First-principles data

Task: estimate the ωB97M-V/C-PCM//B3LYP-D4 result for the cleavage of the Si–O bond by aqueous F⁻ in the Si(OH)3-OSi(OH)F2 cluster model of SiO2 (explicit solvation by 3 further H2O, 1 mol dm⁻³ etchant, by an associative mechanism) (remark: this method missed its lab check).
Answer: Gibbs energy change ΔG for forming the prereaction complex from the separated reactants at 25 °C -17.6 kJ/mol, activation free energy from the separated reactants to the first transition state (Si–F bond formation) at 25 °C 20.4 kJ/mol, ΔG(INT) vs. separated reactants (adduct, 25 °C) -9.8 kJ/mol, ΔG of TS2 vs. separated reactants (Si–O cleavage, 25 °C) 20.7 kJ/mol and relative free energy of the product complex (PC) at 25 °C, with the sum of the isolated reactants set to zero -4.4 kJ/mol

Q: What does PBE0-D3(BJ)/SMD//B3LYP-D4 give for the aqueous cleavage of the Ge-H bond of GeH2(GeH3)-H (a cluster model of germanium) by water (3 further explicit waters, in pure water, direct path with no adduct) (remark: this method missed its lab check)?
A: The Gibbs energy change ΔG for forming the prereaction complex from the separated reactants at 25 °C is 20.4 kJ/mol, the Gibbs energy of activation Δ‡G from separated reactants (germanium–oxygen bond formation, germanium–hydrogen bond cleavage and 4 hydrogen transfers, T = 25 °C) is 177.7 kJ/mol and the relative free energy of the product complex (PC) at 25 °C, with the sum of the isolated reactants set to zero is 24.7 kJ/mol.

Task: estimate the PBE0-D3(BJ)/SMD//B3LYP-D4 result for the aqueous oxidation of the Si-B bond of Si(OH)3-BH3⁻ (a cluster model of boron-doped silicon) by H2O2 (extra explicit H2O: 3, etchant: 1 mol/L, mechanism: one-step oxidation) (remark: this method missed its lab check).
Answer: Gibbs energy change ΔG for forming the prereaction complex from the separated reactants at 25 °C 11.5 kJ/mol, Gibbs energy of the transition state relative to the separated reactants (Si-O forms, B-O forms, Si-B breaks, O-O breaks and H transfer, 25 °C) 117.9 kJ/mol and relative free energy of the product complex (PC) at 25 °C, with the sum of the isolated reactants set to zero -466.8 kJ/mol

Q: What does DLPNO-CCSD(T)/CBS//B3LYP-D4 plus ωB97M-V/SMD solvation give for H3O⁺-assisted hydrolytic Si–C bond rupture in aqueous medium (Si(OH)F2-CH2SiH3 cluster for SiC or SiCO) (explicit solvation by 3 further H2O, 1 mol dm⁻³ etchant, by an associative mechanism) (remark: this method missed its lab check; probably too high, as the hydronium must stay beside the bond)?
A: The Gibbs energy change ΔG for forming the prereaction complex from the separated reactants at 25 °C is 35.9 kJ/mol, the activation free energy from the separated reactants to the first transition state (Si–O bond formation) at 25 °C is 66.3 kJ/mol, the ΔG(25 °C) for separated reactants → TS2 (3 H transfers accompanying Si–C cleavage) is 201.1 kJ/mol and the relative free energy of the product complex (PC) at 25 °C, with the sum of the isolated reactants set to zero is -31.5 kJ/mol.

Task: estimate the ωB97M-V/C-PCM//B3LYP-D4 result for the aqueous cleavage of the B-O bond of B(OH)2-OPO(OH)2 (a cluster model of borophosphosilicate glass) by HF (explicit solvation by 3 further H2O, 1 mol dm⁻³ etchant, by an associative mechanism) (remark: this method missed its lab check).
Answer: Gibbs energy change ΔG for forming the prereaction complex from the separated reactants at 25 °C -4.8 kJ/mol, Gibbs free energy difference ΔG at 25 °C of transition state 1 (B-F formation accompanied by H transfer) with respect to the sum of the isolated reactants 34.1 kJ/mol, ΔG(INT) vs. separated reactants (adduct, 25 °C) -9.6 kJ/mol, ΔG of TS2 vs. separated reactants (B–O cleavage, 25 °C) -0.4 kJ/mol and relative free energy of the product complex (PC) at 25 °C, with the sum of the isolated reactants set to zero -12.4 kJ/mol

Task: estimate the PBE0-D3(BJ)/SMD//B3LYP-D4 result for the Ge wet-etch step modeled by Ge-Ge cleavage of the GeH(GeH3)2-GeH3 cluster with F⁻(aq) (3 additional explicit water molecules, 1 M etchant, direct pathway without adduct formation) (remark: this method missed its lab check).
Answer: Gibbs energy change ΔG for forming the prereaction complex from the separated reactants at 25 °C 33.7 kJ/mol, Gibbs free energy of the first transition state (Ge-F bond formation and Ge-Ge bond cleavage) relative to the separated reactants at 25 °C 151.1 kJ/mol, free energy at 25 °C of the bond-cleaved intermediate with a new group on the centre, relative to the isolated reactants 143.3 kJ/mol, G(TS2) − G(separated reactants) for the Ge–O bond-forming and H-transfer step at 25 °C 165.8 kJ/mol and relative free energy of the product complex (PC) at 25 °C, with the sum of the isolated reactants set to zero 91.2 kJ/mol

Q: What does ωB97M-V/SMD//B3LYP-D4 give for the cleavage of the Si–Si bond in the Si cluster model SiH(SiH3)2-SiH3 by aqueous OH⁻ (explicit solvation by 3 further H2O, 1 mol dm⁻³ etchant, by an associative mechanism) (remark: this method missed its lab check)?
A: The Gibbs energy change ΔG for forming the prereaction complex from the separated reactants at 25 °C is 33.9 kJ/mol, the activation free energy from the separated reactants to the first transition state (Si–O bond formation) at 25 °C is 50.6 kJ/mol, the free energy of intermediate 1 (adduct) at 25 °C with respect to the separated reactants is 34.3 kJ/mol, the Gibbs free energy of TS2 (Si–Si bond cleavage) relative to the separated reactants at 25 °C is 63.8 kJ/mol, the Gibbs free energy of the second intermediate (bond cleaved, new group on the central atom) relative to the separated reactants at 25 °C is 44.6 kJ/mol and the free energy of the third activated complex (H transfer) relative to the sum of the individual reactant free energies at 25 °C is 47.0 kJ/mol.

Q: What does PBE0-D3(BJ)/SMD//B3LYP-D4 give for the scission by HF(aq) with CH3COOH(aq) of the Si–N bond in the SiF3-N(SiH3)2 cluster model of SiN_x (explicit solvation by 3 extra waters, 1 molar etchant in preassociated form, associative channel) (remark: this method missed its lab check)?
A: The Gibbs energy change ΔG for forming the prereaction complex from the separated reactants at 25 °C is 31.4 kJ/mol, the Gibbs free energy difference ΔG at 25 °C of transition state 1 (Si-F formation accompanied by H transfer) with respect to the sum of the isolated reactants is 34.1 kJ/mol, the free energy of intermediate 1 (adduct) at 25 °C with respect to the separated reactants is -0.9 kJ/mol, the Gibbs energy ΔG of transition state 2 (transfer of hydrogen) relative to the infinitely separated reactants at 25 °C is 24.9 kJ/mol, the free energy of intermediate 2 (an adduct) with respect to the isolated reactants at 25 °C is 9.7 kJ/mol and the Gibbs energy of the third activated complex (Si-O bond forming) minus the summed Gibbs energies of the individual reactants at 25 °C is 20.7 kJ/mol.

Q: What does PBE0-D3(BJ)/SMD//B3LYP-D4 give for the aqueous cleavage of the Si-O bond of Si(OH)F2-OSiH3 (a cluster model of SiO2) by HF2⁻ with NH4⁺ (3 further explicit waters, etchant at 1 mol/L, its parts already together, associative path) (remark: this method missed its lab check)?
A: The Gibbs energy change ΔG for forming the prereaction complex from the separated reactants at 25 °C is 15.2 kJ/mol, the activation free energy from the separated reactants to the first transition state (Si–F bond formation) at 25 °C is 29.7 kJ/mol, the free energy of intermediate 1 (adduct) at 25 °C with respect to the separated reactants is -4.2 kJ/mol, the Gibbs energy at 25 °C of the 2nd TS (Si–F bond formation, 3 hydrogen transfers) minus that of the separated reactants is 43.1 kJ/mol, the free energy of intermediate 2 (an adduct) with respect to the isolated reactants at 25 °C is -9.9 kJ/mol and the Gibbs free energy of the third intermediate (adduct) relative to the separated reactants at 25 °C is 21.3 kJ/mol.

Task: estimate the LC-ωPBE-D3(BJ)/SMD//B3LYP-D4 result for the aqueous cleavage of the Si-C bond of Si(OH)3-CH2OH (a cluster model of a low-k film, as made or after a plasma) by OH⁻ (explicit solvation by 3 further H2O, 1 mol dm⁻³ etchant, by an associative mechanism) (remark: this method missed its lab check).
Answer: Gibbs energy change ΔG for forming the prereaction complex from the separated reactants at 25 °C -1.0 kJ/mol, activation free energy from the separated reactants to the first transition state (Si–O bond formation) at 25 °C 44.8 kJ/mol, ΔG(INT) vs. separated reactants (adduct, 25 °C) 15.0 kJ/mol, Gibbs free energy of TS2 (Si–C bond cleavage with H transfer) relative to the separated reactants at 25 °C 120.3 kJ/mol and relative free energy of the product complex (PC) at 25 °C, with the sum of the isolated reactants set to zero -114.6 kJ/mol

Q: What does r2SCAN-D4/SMD//B3LYP-D4 give for the NH3-aided attack of water that breaks the Ge–Ge bond of the Ge cluster model GeH2(GeH3)-GeH3 in the aqueous phase (3 additional explicit water molecules, 1 M etchant, direct pathway without adduct formation) (remark: this method missed its lab check)?
A: The Gibbs energy change ΔG for forming the prereaction complex from the separated reactants at 25 °C is 28.8 kJ/mol, the free energy at 25 °C of the bond-cleaved intermediate with a new group on the centre, relative to the isolated reactants is 110.1 kJ/mol, the Gibbs energy ΔG of transition state 2 (transfer of hydrogen) relative to the infinitely separated reactants at 25 °C is 121.0 kJ/mol and the relative free energy of the product complex (PC) at 25 °C, with the sum of the isolated reactants set to zero is 42.7 kJ/mol.

Q: What does PBE0-D3(BJ)/SMD//B3LYP-D4 give for Ge–Si oxidation by HOCl(aq) in SiGe modeled as the Ge(SiH3)(OH)2-SiH3 cluster (stepwise oxidation mechanism, 3 additional explicit waters, etchant concentration 1 mol/L) (remark: this method missed its lab check)?
A: The Gibbs energy change ΔG for forming the prereaction complex from the separated reactants at 25 °C is 9.4 kJ/mol, the free energy of TS1 with respect to the isolated reactants at 25 °C (Si–O formation with 2 H transfers) is 54.9 kJ/mol, the Gibbs free energy of the first intermediate (bond intact) relative to the separated reactants at 25 °C is 36.4 kJ/mol, the Gibbs energy of the second intermediate relative to the separated reactants (with the bond whole, 25 °C) is 30.3 kJ/mol, the Gibbs energy of the third transition state relative to the separated reactants (Ge-O forms, Ge-Si breaks and O-Cl breaks, 25 °C) is 57.0 kJ/mol and the relative free energy of the product complex (PC) at 25 °C, with the sum of the isolated reactants set to zero is -369.0 kJ/mol.

Q: What does r2SCAN-D4/SMD//B3LYP-D4 give for the aqueous cleavage of the Ge-O bond of GeCl3-OGeH3 (a cluster model of GeO2) by HF with H3O⁺ (3 further explicit waters, etchant at 1 mol/L, its parts already together, associative path) (remark: this method missed its lab check)?
A: The Gibbs energy change ΔG for forming the prereaction complex from the separated reactants at 25 °C is 35.9 kJ/mol, the Gibbs free energy difference ΔG at 25 °C of transition state 1 (Ge-F formation accompanied by H transfer) with respect to the sum of the isolated reactants is 47.2 kJ/mol, the free energy of intermediate 1 (adduct) at 25 °C with respect to the separated reactants is 33.8 kJ/mol, the free energy of intermediate 2 (an adduct) with respect to the isolated reactants at 25 °C is 32.2 kJ/mol, the Gibbs free energy of TS3 (Ge–O bond formation with H transfer) relative to the separated reactants at 25 °C is 38.5 kJ/mol and the Gibbs free energy of the third intermediate (adduct) relative to the separated reactants at 25 °C is 33.2 kJ/mol.

Q: What does r2SCAN-D4/SMD//B3LYP-D4 give for the aqueous cleavage of the Si-O bond of SiH2(OSiH3)-OSiH3 (a cluster model of hydrogen silsesquioxane) by water (helped by H3PO4) (explicit solvation by 3 further H2O, 1 mol dm⁻³ etchant, by an associative mechanism) (remark: this method missed its lab check)?
A: The Gibbs energy change ΔG for forming the prereaction complex from the separated reactants at 25 °C is 32.9 kJ/mol, the free energy of TS1 with respect to the isolated reactants at 25 °C (Si–O formation with 3 H transfers) is 66.4 kJ/mol, the ΔG(INT) vs. separated reactants (adduct, 25 °C) is 61.7 kJ/mol and the relative free energy of the product complex (PC) at 25 °C, with the sum of the isolated reactants set to zero is 31.3 kJ/mol.

Q: What does LC-ωPBE-D3(BJ)/SMD//B3LYP-D4 give for the wet-chemical step in which aqueous OH⁻ breaks the Si-F bond on post-halogen-etch silicon (modeled as the cluster Si(SiH3)3-F) (explicit solvation by 6 further H2O, 1 mol dm⁻³ etchant, by an associative mechanism) (remark: this method missed its lab check)?
A: The Gibbs energy change ΔG for forming the prereaction complex from the separated reactants at 25 °C is 23.0 kJ/mol, the ΔG(INT) vs. separated reactants (adduct, 25 °C) is -11.5 kJ/mol, the ΔG of TS2 vs. separated reactants (Si–F cleavage, 25 °C) is -10.5 kJ/mol and the relative free energy of the product complex (PC) at 25 °C, with the sum of the isolated reactants set to zero is -34.1 kJ/mol.

Task: estimate the r2SCAN-D4/SMD//B3LYP-D4 result for the aqueous cleavage of the Ti-O bond of Ti(OH)3-OSi(OH)3 (a cluster model of a silicate of Ti) by OH⁻ (3 further explicit waters, etchant at 1 mol/L, hydrolysis) (remark: this method missed its lab check; includes the metal's uptake of water; the metal may hold too few waters; forms with a further bridge, which can be much lower, were left out).
Answer: Gibbs energy change ΔG for forming the prereaction complex from the separated reactants at 25 °C -60.0 kJ/mol and relative free energy of the product complex (PC) at 25 °C, with the sum of the isolated reactants set to zero -36.8 kJ/mol

Task: estimate the r2SCAN-D4/SMD//B3LYP-D4 result for the aqueous cleavage of the P-O bond of PO(OH)2-OPO(OH)2 (a cluster model of phosphosilicate glass) by water (3 further explicit waters, in pure water, direct path with no adduct) (remark: this method missed its lab check).
Answer: Gibbs energy change ΔG for forming the prereaction complex from the separated reactants at 25 °C -52.9 kJ/mol, ΔG‡ relative to separated reactants (P-O forming, P-O breaking, 3 H transfers, 25 °C) 49.8 kJ/mol and relative free energy of the product complex (PC) at 25 °C, with the sum of the isolated reactants set to zero -78.8 kJ/mol

Q: What does LC-ωPBE-D3(BJ)/SMD//B3LYP-D4 give for the aqueous cleavage of the Ge-O bond of Ge(OH)3-OSi(OH)3 (a cluster model of SiGe's oxide) by water (3 further explicit waters, in pure water, associative path) (remark: this method missed its lab check)?
A: The Gibbs energy change ΔG for forming the prereaction complex from the separated reactants at 25 °C is 8.1 kJ/mol, the free energy of intermediate 1 (adduct) at 25 °C with respect to the separated reactants is 24.7 kJ/mol, the free energy of intermediate 2 (an adduct) with respect to the isolated reactants at 25 °C is 52.8 kJ/mol, the Gibbs free energy of the third intermediate (adduct) relative to the separated reactants at 25 °C is 41.6 kJ/mol and the relative free energy of the product complex (PC) at 25 °C, with the sum of the isolated reactants set to zero is 14.2 kJ/mol.

Task: estimate the ωB97M-V/C-PCM//B3LYP-D4 result for the cleavage of the Ge–Si bond by aqueous F⁻ in the GeH2(OH)-SiH3 cluster model of SiGe (explicit solvation by 3 further H2O, 1 mol dm⁻³ etchant, by an associative mechanism) (remark: this method missed its lab check).
Answer: Gibbs energy change ΔG for forming the prereaction complex from the separated reactants at 25 °C 30.1 kJ/mol, free energy of intermediate 1 (adduct) at 25 °C with respect to the separated reactants 35.8 kJ/mol, Gibbs free energy of the second intermediate (bond cleaved, new group on the central atom) relative to the separated reactants at 25 °C 124.7 kJ/mol, free-energy change for forming the third intermediate (cleaved bond, new group at the reaction centre) from the separated reactants at 25 °C 118.5 kJ/mol, TS4 Gibbs energy ΔG referenced to the separate reactants at 25 °C (transfer of hydrogen) 122.6 kJ/mol and relative free energy of the product complex (PC) at 25 °C, with the sum of the isolated reactants set to zero 9.8 kJ/mol

Task: estimate the PBE0-D3(BJ)/SMD//B3LYP-D4 result for the cleavage of the Si–N bond of the silicon nitride cluster model Si(OH)3-NHSi(OH)3 by HF in aqueous solution (explicit solvation by 3 further H2O, 1 mol dm⁻³ etchant, by an associative mechanism) (remark: this method missed its lab check).
Answer: Gibbs energy change ΔG for forming the prereaction complex from the separated reactants at 25 °C 13.6 kJ/mol, activation free energy from the separated reactants to the first transition state (Si–F bond formation) at 25 °C 44.9 kJ/mol, ΔG(INT) vs. separated reactants (adduct, 25 °C) -13.2 kJ/mol, ΔG of TS2 vs. separated reactants (Si–N cleavage, 25 °C) -3.2 kJ/mol and relative free energy of the product complex (PC) at 25 °C, with the sum of the isolated reactants set to zero -45.3 kJ/mol

Q: What does r2SCAN-D4/SMD//B3LYP-D4 give for acid-assisted (H3O⁺) Si–N bond breaking by H2O at SiF2-NH in the Si3N4 model ring SiF2NH(SiH2NH)2 in aqueous medium (explicit solvation by 3 further H2O, 1 mol dm⁻³ etchant, by an associative mechanism) (remark: this method missed its lab check)?
A: The Gibbs energy change ΔG for forming the prereaction complex from the separated reactants at 25 °C is 34.3 kJ/mol, the activation free energy from the separated reactants to the first transition state (Si–O bond formation) at 25 °C is 64.4 kJ/mol, the free energy of intermediate 1 (adduct) at 25 °C with respect to the separated reactants is 41.8 kJ/mol, the free energy of intermediate 2 (an adduct) with respect to the isolated reactants at 25 °C is 42.5 kJ/mol, the ΔG(separated reactants → TS3) at 25 °C with 2 H transfers in TS3 is 49.0 kJ/mol and the Gibbs free energy of the third intermediate (adduct) relative to the separated reactants at 25 °C is 15.4 kJ/mol.

Task: estimate the PBE0-D3(BJ)/SMD//B3LYP-D4 result for the wet-etch reaction in which HF in water breaks the Si-Si bond of silicon modeled as a Si(OH)3-SiH2OH cluster (explicit solvation by 3 further H2O, 1 mol dm⁻³ etchant, by an associative mechanism) (remark: this method missed its lab check).
Answer: Gibbs energy change ΔG for forming the prereaction complex from the separated reactants at 25 °C 9.0 kJ/mol, Gibbs free energy difference ΔG at 25 °C of transition state 1 (Si-F formation accompanied by H transfer) with respect to the sum of the isolated reactants 52.4 kJ/mol, free energy of intermediate 1 (adduct) at 25 °C with respect to the separated reactants 30.2 kJ/mol, Gibbs free energy of TS2 (Si–Si bond cleavage) relative to the separated reactants at 25 °C 80.8 kJ/mol, Gibbs free energy of the second intermediate (bond cleaved, new group on the central atom) relative to the separated reactants at 25 °C 48.7 kJ/mol and ΔG(separated reactants → TS3) at 25 °C with 2 H transfers in TS3 56.3 kJ/mol

Q: What does ωB97M-V/C-PCM//B3LYP-D4 give for the aqueous cleavage of the Si-O bond of Si(CH2Cl)(OH)2-OSiH3 (a cluster model of a low-k film or a silane's monolayer) by acid hydrolysis with H3O⁺ (explicit solvation by 3 further H2O, 1 mol dm⁻³ etchant, by an associative mechanism) (remark: this method missed its lab check; probably too high, as the hydronium must stay beside the bond)?
A: The Gibbs energy change ΔG for forming the prereaction complex from the separated reactants at 25 °C is 39.0 kJ/mol, the ΔG(INT) vs. separated reactants (adduct, 25 °C) is 85.4 kJ/mol, the G(TS2) − G(separated reactants) for Si–O bond breaking with H transfer at 25 °C is 92.8 kJ/mol and the relative free energy of the product complex (PC) at 25 °C, with the sum of the isolated reactants set to zero is 59.4 kJ/mol.

Task: estimate the ωB97M-V/C-PCM//B3LYP-D4 result for the Si–N scission reaction between F⁻ and a water-solvated silicon nitride cluster (Si(NH2)(OH)2-N(SiH3)2) (explicit solvation by 3 further H2O, 1 mol dm⁻³ etchant, by an associative mechanism) (remark: this method missed its lab check).
Answer: Gibbs energy change ΔG for forming the prereaction complex from the separated reactants at 25 °C 12.9 kJ/mol, activation free energy from the separated reactants to the first transition state (Si–F bond formation) at 25 °C 44.3 kJ/mol, ΔG(INT) vs. separated reactants (adduct, 25 °C) 25.2 kJ/mol, ΔG of TS2 vs. separated reactants (Si–N cleavage, 25 °C) 75.4 kJ/mol and relative free energy of the product complex (PC) at 25 °C, with the sum of the isolated reactants set to zero -8.5 kJ/mol